S at the Σ5 (001) twist grain boundary in fcc Cu, substituting for Cu, 3.13 solute atoms per nm²
functional: r²SCAN
remark: the solute changed the boundary's structure
shortest S–Cu interatomic distance: 2.32 Å
net Bader charge of the S solute atom: -0.83 e
change in grain boundary normal expansion with respect to the clean boundary: 0.03 Å